First-principles data

Within ωB97M-V/C-PCM//B3LYP-D4, germanium–oxygen bond rupture by H2O2 in water, with the oxygen–oxygen bond preserved, for the GeF3–OSi(OH)3 cluster representing germanium silicate (explicit solvation by 3 further H2O, 1 mol dm⁻³ etchant, by an associative mechanism) (remark: this method missed its lab check) is found to have a Gibbs energy of the fourth transition state relative to the separated reactants (Ge-O breaks, 25 °C) of 2.9 kJ/mol and a Gibbs energy of the product complex relative to the separated reactants (25 °C) of 5.4 kJ/mol. Within RPBE//r²SCAN+rVV10, the removal of one surface atom as MgF2(g) on fluorinated MgO(111) with a bridging-F density of 13.1 nm⁻² and a HF coverage of 6.6 nm⁻² (periodic surface cell, 0.92 nm² in area) (remark: not checked against measurements; a rebuilt layer, which a real surface needn't reach; an upper bound) is found to have a removal energy (at the easiest site found, with any ligands taken from the surface) of 3.29 eV. interstitial fluorine just below the aluminum-terminated (100) surface of RuAl (4 F adatoms per cell (5.6 nm⁻²), the most weakly bound one moved to its preferred subsurface site no deeper than 2.15 Å while the rest remain adsorbed) was studied in r²SCAN+rVV10 on rescaled rev-vdW-DF2 geometries (remark: the same calculation in rev-vdW-DF2 missed its lab check on pure metals; metastable, as a structure with another adatom moved lies lower; reference state: has an imaginary mode, so a lower structure may lie near), where its energy relative to F on the surface equals 5.11 eV. the reaction Sc(Me-amd)(Cp)* → Sc(Cp)* + Me-amd* on Sc/Si-terminated ScSi(010) (axes c < a < b) (Me-amd: N,N'-dimethylacetamidinate) was studied in RPBE//rev-vdW-DF2 (remark: this method puts whole depositions too far uphill), where its reaction energy (each species adsorbed separately) equals 0.91 eV. Co at the Σ9 (114)[1-10] symmetric tilt boundary in face-centred cubic Ir (taking the place of iridium atoms, 3.19 solute atoms per square nanometre) was studied in PBEsol + Landauer transport (remark: the same calculation in r2SCAN missed its lab check on pure metals' clean boundaries; a lower structure may exist; the functionals differ widely on the added resistance; what a magnetic solute adds depends strongly on the functional; may not be converged), where its specific resistance added to the clean boundary's equals 0.019 fΩ m², its specific resistance equals 0.562 fΩ m², its mean electron reflection probability equals 53.7 % and its Landauer conductance per area equals 0.9553 ×10¹⁵ S/m². Within rev-vdW-DF2, an ordered monolayer of the alcohol C10H5F17O (R-OH → RO* + ½ H2, R = 1H,1H,2H,2H-perfluorodecyl) on bare Au(111) (2.29 molecules per nm², 1 per cell) (remark: without the herringbone reconstruction) is found to have a number of gauche bonds in the tails of 0 per cell, a mean number of bonds to the surface of 2 per molecule and a mean bond length from the molecule's O to the surface's Au of 2.30 Å. Bismuth replacing nitrogen in N1 Nb2 (P-31m) (most stable of the symmetry-inequivalent sites, chemical-potential limits from the pure elements or the onset of spontaneous vacancies, other compounds neglected) was studied in optB86b-vdW on r²SCAN geometries (remark: not checked against measurements), where its solution energy (Nb-rich, Bi from bulk Bi) equals 7.51 eV and its solution energy (N-rich, Bi from bulk Bi) equals 10.66 eV. Within harmonic transition-state theory on optB88-vdW//rev-vdW-DF2, Br loss from HfBr4* to give HfBr3* and Br* on the Si-terminated (210) facet of HfSi (axis convention b < c < a) (remark: the same calculation in rev-vdW-DF2 missed its lab check on barriers) is found to have a log10 of the forward rate constant in s⁻¹ (200 °C) of 8.3, a log10 of the forward rate constant in s⁻¹ (300 °C) of 9.1, a log10 of the forward rate constant in s⁻¹ (400 °C) of 9.6, a log10 of the backward rate constant in s⁻¹ (300 °C, per site at unit coverages) of 7.8 and a log10 of the reaction probability per collision from the gas (300 °C) of 0.0. Within r2SCAN meta-GGA, an O atom (bonded to 3 In and 2 Zn; 3.61 Å from the defect) at interstitial H (charge -1; as H on metal; nearest metals In at 1.8 Å, Zn at 2.2 Å, Zn at 2.5 Å, In at 2.7 Å and In at 3.0 Å) in amorphous In-Zn oxide (In:Zn = 2:1) (remark: not checked against measurements; a learned potential made the glass; usually not the lowest form at this charge; includes a lasting rearrangement of the glass; without the cell's charged background, about 0.2 eV higher per unit of positive charge; with the core hole its sign may differ) is found to have an initial-state O 1s binding-energy shift (relative to its element's mean in the defect-free film) of -0.03 eV and an initial-state O 1s binding-energy shift (relative to the same atom without the defect) of 0.25 eV. An O atom (bonded to 1 Si at 1.70 Å, 2 Hf at 2.19 to 2.28 Å and 1 Zr at 2.33 Å; bonded to the added Si; 4.4 Å into the orthorhombic Hf0.5Zr0.5O2 from the electrode's outer plane that the polarization points towards) at Si on Zr's site (3.5 Å into the orthorhombic Hf0.5Zr0.5O2 from the electrode's outer plane that the polarization points towards) in a stack of W(001)/orthorhombic Hf0.5Zr0.5O2/W(001) stack with 6.0 extra O atoms per nm² was studied in r2SCAN meta-GGA (remark: one small model of the interface; the stack has a lower, rebuilt form; atoms move off their sites), where its Bader charge of O (ground state) equals -1.56 e and its gain of electrons on the atom with a core hole (in the bands within about 1 eV of the Fermi level) equals 0.00. A defect pair of fluorine replacing oxygen and hafnium replacing aluminum in alpha-Al2O3 (R-3c) (charge -2, atom: Al with 1 F at 1.82 Å and 5 O at 1.96 to 2.10 Å, 1.8 Å from the defect) was studied in r2SCAN meta-GGA, where its Bader charge of Al (ground state) equals 2.00 e and its change in the Bader charge of Al (from the perfect crystal) equals -0.51 e. Within harmonic transition-state theory on optB88-vdW//rev-vdW-DF2, the decomposition of SiH2I2* to SiHI2* + H* over Co/Si-terminated CoSi(100) in the presence of coadsorbed CH2CHCH2 (3.4 nm⁻²) (slab area 1.17 × 10⁻¹⁴ cm² per cell) (remark: the same calculation in rev-vdW-DF2 missed its lab check on clean surfaces' barriers; the layer rearranges into a higher form than its reference, and a lower one may exist) is found to have a log10 of the backward rate constant in s⁻¹ (300 °C, per site at unit coverages) of 11.7 and a log10 of the reaction probability per collision from the gas (300 °C, if the layer doesn't block it) of 0.0. Within r²SCAN+rVV10, a bilayer of GaSe-type GaInS2 (S-In-Ga-S from the bottom) on SnS2 in AbC BaaB stacking (registry given bottom first, anions in caps, strained to a shared lattice constant a) (remark: not checked against measurements) is found to have an energy relative to AbC AccA stacking of 6.30 meV per unit cell, an interlayer spacing between the facing atomic planes of 3.100 Å, an electrostatic potential step (vacuum above minus below) of 426.2 mV, an interlayer shear mode of rigid layers of 15.5 cm-1, an interlayer breathing mode of rigid layers of 29.3 cm-1 and an electron transfer from the lower layer to the upper of 0.17 ×10¹² cm⁻². initially bare GaN(10-10), after replacing 2 N by 3 O at 1.0 places per nm² (periodic surface cell, 0.99 nm² in area) was studied in HSE06//r²SCAN+rVV10, where its shift of the vacuum level from the unmodified surface (against the potential deep in the slab) equals 0.53 eV. Within HSE06 hybrid DFT, an O vacancy with one H 3.5 Å away (charge 0; as H on metal; the missing O was bonded to 2 In, 1 Ga and 1 Zn; the metals nearest to the vacant site are Zn at 1.9 Å, In at 1.9 Å, Zn at 2.7 Å, In at 2.7 Å and In at 3.5 Å) in a-In–Ga–Zn–O with cation ratio In:Ga:Zn = 4:1:1 (remark: not checked against measurements; a learned potential made the glass; it may ionize in a larger cell) is found to have an energy relative to the mean of the two neighbouring charge states (positive if this form is never stable) of 0.94 eV. He bound to the Ir vacancy in Ir1 O2 (P4_2/mnm) was studied in RPBE on rescaled r²SCAN geometries (remark: not checked against measurements), where its log10 of the vacancies per host atom needed to trap half of the He (100 °C) equals -15.2, its log10 of the vacancies per host atom needed to trap half of the He (400 °C) equals -8.5 and its log10 of the vacancies per host atom needed to trap half of the He (800 °C) equals -5.4. Within HSE06 hybrid DFT, a defect pair of nitrogen replacing oxygen and nitrogen replacing oxygen in monoclinic ZrO2 (P2_1/c) (charge +1, spin 1/2, on the O site with 3 Zr at a mean 2.09 Å and the O site with 3 Zr at a mean 2.09 Å, about C1 symmetry, nucleus: Zr with 6 O at 2.06 to 2.29 Å and 1 N at 2.21 Å, 2.21 Å from the atom with the most spin) (remark: the isotropic part lacks core polarization) is found to have an axial ⁹¹Zr hyperfine coupling b (A∥ = a + 2b) of -0.97 MHz. Within RPBE//r²SCAN+rVV10, the reaction O2 → O* + O* (dissociative adsorption) on bare Co(0001) (0.84 nm² cell) (remark: not checked against measurements) is found to have an adsorption energy before reaction (negative if bound) of -1.14 eV and a reaction energy (from the separated reactants to the product) of -4.12 eV. the pre-reactive complex for gas-phase ligand exchange between HfI4 and Ga(CH3)3 to form Hf(CH3)I3 and Ga(CH3)2I (in the singlet electronic state) was studied in PW6B95-D3(BJ)//ωB97X-D3(BJ) (remark: not checked against measurements), where its enthalpy at 298 K relative to the separated reactants equals -50.8 kJ/mol. Within RPBE//rev-vdW-DF2, surface-bound Al(C2H5) on aluminum-terminated Ni2Al3(10-11) (remark: the same calculation in rev-vdW-DF2 missed its lab check) is found to have a formation energy (against Al(s), CH4(g) and H2(g)) of 1.05 eV. O on P's site next to Si on Ga's site in zinc-blende GaP (F-43m) (charge -1, spin 1/2, about C1 symmetry, nucleus: Ga with 3 P at 2.42 to 2.57 Å and 1 Ga at 2.81 Å, with the most spin) was studied in HSE06 hybrid DFT (remark: this charge is never the stable one; the isotropic part lacks core polarization), where its isotropic ⁶⁹Ga hyperfine coupling a equals 2482 MHz and its axial ⁶⁹Ga hyperfine coupling b (A∥ = a + 2b) equals 15.8 MHz. Within optB88-vdW//rev-vdW-DF2, MoO2Br2 on C2H5-precovered Mo(110) (3.6 C2H5/nm²) (slab area 1.12 × 10⁻¹⁴ cm² per cell) (remark: the same calculation in rev-vdW-DF2 missed its lab check on clean surfaces; the layer rearranges into a higher form than its reference, and a lower one may exist; it may split as it lands) is found to have a change in adsorption energy from the clean surface (positive if weaker) of 0.48 eV. Within LDA on PBEsol geometries, random substitution of copper by silver in Cu (Fm-3m) (c = 25.0/100 per lattice site) is found to have a density of states at the Fermi level of 0.30 states/(eV atom). Li on Zn's site next to Sn on In's site in InGaZnO4 (P2/m) (with its cations ordered, on the In site with 6 O neighbours at a mean 2.19 Å, net spin 1 μB at charge +1 and 0 μB at charge 0, in a metastable form at charge +1) was studied in HISS + one-dimensional multiphonon theory with HSE06 coupling (remark: the pair isn't bound at some charges; other routes probably dominate; such values missed their lab check badly, and real capture can be far faster), where its direct multiphonon capture cross-section at 300 K (electron capture at charge +1) equals 1.3e-23 cm². A C atom (in C2H6Al; bonded to 3 H and Al, and to Rh of the surface) of the adsorbed product of the step AlMe3 → AlMe2* + Me* on bare (111)-oriented rhodium surface (θ = 1.01 nm⁻²) was studied in r²SCAN on r²SCAN+rVV10 geometries (remark: the product may have lower forms), where its Bader charge of C (ground state) equals -0.43 e, its Bader charge of C (with the core hole, counting its charge) equals -1.24 e and its adsorbate's gain of Bader electrons with the core hole (which overstates the charge transfer) equals 0.68. Al on Zr's site next to interstitial H in HfZrO4 (Pc) (polar orthorhombic phase, Hf and Zr in alternate (001) planes, charge -1, spin 1/2, about C1 symmetry, nucleus: O with 1 H at 0.98 Å, 1 Al at 1.94 Å, 1 Zr at 2.39 Å and 1 Hf at 2.40 Å, 2.39 Å from the atom with the most spin) was studied in PBEsol on HSE06 geometries (remark: this charge is never the stable one), where its isotropic ¹⁷O hyperfine coupling a equals -22.6 MHz, its axial ¹⁷O hyperfine coupling b (A∥ = a + 2b) equals -0.63 MHz, its quadrupole coupling eQVzz/h of ¹⁷O equals -4.51 MHz and its net spin on the atom (in its Voronoi cell) equals 0.038 electrons. nitrogen loss from adsorbed CH2N (CH2N* → CH2* + N*) on the Mo/Si-terminated (110) slab of tetragonal MoSi2 was studied in r²SCAN+rVV10//rev-vdW-DF2 (remark: not checked against measurements), where its reaction energy (each species adsorbed separately) equals -0.64 eV. The ligand transfer F* + CCl4 → Cl* + CFCl3, which hands Cl to a top Al atom (originally bonded to 4 F and 2 O) on a-AlOF (periodic surface cell, 1.39 nm² in area) was studied in r²SCAN+rVV10 (remark: not checked against measurements; one site of one small amorphous model; the starting site has a lower form), where its adsorption energy before reaction (negative if bound) equals -0.56 eV, its reaction energy (from the separated reactants to the separated products) equals 0.07 eV and its reaction energy (from the separated reactants to the adsorbed products, before desorption) equals 0.50 eV. the gas-phase dissociative electron attachment e⁻ + TaF4(NH2) → TaF3(NH2)⁻ + F was studied in CCSD(T)//ωB97X-D3(BJ) (remark: not checked against measurements), where its thermochemical threshold energy at 0 K equals 4.68 eV. Within r²SCAN ΔSCF on r²SCAN+rVV10 geometries, a Hf atom (in C3H8HfN; bonded to N, and to 4 O of the surface) of the adsorbed product of the step O-H* + (O)2Hf(NEtMe)2* → (O)3Hf(NEtMe)* + HNEtMe (earlier: Hf(NEtMe)4 binds at O-H and loses NEtMe as HNEtMe, then the grafted group loses NEtMe as HNEtMe to another O-H) on surface-hydroxylated m-HfO2(001) (7.6 OH_br/nm²) (θ = 0.95 nm⁻²) (remark: not checked against measurements; the product may have lower forms; less sure for a transition metal in a compound) is found to have a core-level Hf 4f7/2 binding-energy shift (relative to Hf bonded to 4 N in gaseous Hf(NEtMe)4) of 0.85 eV, an initial-state part of the Hf 4f7/2 shift (relative to Hf bonded to 4 N in gaseous Hf(NEtMe)4) of 1.47 eV and a final-state (screening) part of the Hf 4f7/2 shift (relative to Hf bonded to 4 N in gaseous Hf(NEtMe)4) of -0.62 eV. Within harmonic transition-state theory on optB88-vdW//rev-vdW-DF2, the splitting of surface-bound AlCl3 into surface-bound AlCl2 and Cl on the Al/Sc-terminated (111) face of Al3Sc already carrying 10.3 adsorbed scandium atoms per square nanometer (slab area 1.16 × 10⁻¹⁴ cm² per cell) (remark: the same calculation in rev-vdW-DF2 missed its lab check on clean surfaces' barriers; the program warned about an electronic state; an adsorbed state may be short-lived; it may split as it lands; the surface itself rearranges; may be too fast, as any rise to the separated fragments isn't counted) is found to have a log10 of the forward rate constant in s⁻¹ (200 °C) of 11.2, a log10 of the forward rate constant in s⁻¹ (300 °C) of 11.5 and a log10 of the forward rate constant in s⁻¹ (400 °C) of 11.7. One impact of a neutral 50 eV Ar atom on Si(111) fully capped with H on top Si sites, 5.2 nm⁻² of which have been exchanged for F (normal incidence aimed 1.28 Å from F and 1.25 Å from Si, these being 1.6 Å above and 0.1 Å below the top respectively, slab at 0 K) was studied in r²SCAN molecular dynamics (remark: one trajectory, not a mean), where its greatest recoil energy of any of the slab's H atoms equals 0.33 eV.